DFT results

Crystal & Symmetry & System & Functional & Remark & CBM effective mass [mₑ] \\
\hline
monoclinic Cd3 S1 Se1 Te1 & Cm & - & DFT-PBEsol & - & 0.06 \\
SnO & Pmn21 & sheet, 2 layers & DFT (LDA) & - & 0.38 \\
tetragonal potassium tetrafluorogallate & I-4m2 & - & DFT-PBEsol & - & 0.68 \\
monoclinic Cd1 Mg4 O6 Zn1 & Cm & - & LAK & - & 0.34 \\
monoclinic S1 Se1 W1 & Cm & two-dimensional (2D) nanosheet, 2-layer slab & rev-vdW-DF2 & doubtful & 0.63 \\
monoclinic ordered BeBr0.5Cl1.5 & Cm & - & DFT (LDA) & - & 0.34 \\
orthorhombic Ge2 Hf3 O16 Si2 Sn1 & Pmm2 & - & vdW-DF-cx & - & 0.37 \\
rhombohedral Li1 Na1 Nb1 O6 Ta1 & R3 & - & LAK & - & 1.29 \\
PtSeTe & - & sheet & DFT-r2SCAN & - & 0.90 \\
rhombohedral germanium selenide & - & - & DFT-PBE & - & 0.48 \\
hexagonal boron nitride & P-6m2 & - & non-SCC DFTB+LJ (tight binding) & doubtful & 0.79 \\
tetragonal Cd4 S1 Se2 Te1 & P-42m & - & PBE+D3 & - & 0.06 \\
K2AgBi & Cmcm & - & PBE+D3(BJ) & - & 0.18 \\
monoclinic Hf1 S2 Se2 Zr1 & Cm & two-dimensional (2D) nanosheet, 1L nanosheet & PBE+D3(BJ) & doubtful & 0.36 \\
monoclinic As1 Br1 Sb4 Te4 & Cm & - & PBE+D3(BJ) & doubtful: the gap is so narrow that the bands may be inverted & 0.21 \\
rhombohedral Al3 Ga4 In1 O12 & R3 & - & DFT-PBE & - & 0.28 \\
monoclinic Mg2 O10 Sn3 Ti1 & Cm & - & DFT-PBEsol & - & 0.46 \\
Ga3InN4 & Cm & - & DFT (LDA) & - & 0.12 \\
rhombohedral ordered Mg3Sb1.5As0.5 & R-3m & - & SCAN & - & 0.26 \\
triclinic Al6 B1 Ga1 P8 & P1 & - & DFT-r2SCAN & doubtful & 0.51 \\
triclinic Nb1 O15 Ta5 & P1 & - & r2SCAN+D3(BJ)-ATM & - & 2.75 \\
monoclinic Mo1 S3 Se1 W1 & Cm & - & PBE+D3(BJ) & doubtful & 0.61 \\
tetragonal Ag1 Al2 F8 Tl1 & I4/mmm & - & DFT-PBE & - & 1.53 \\
S6 Se1 Te1 Zr4 & - & two-dimensional (2D) nanosheet & DFT-PBEsol & doubtful: the gap is so narrow that the bands may be inverted & 0.40 \\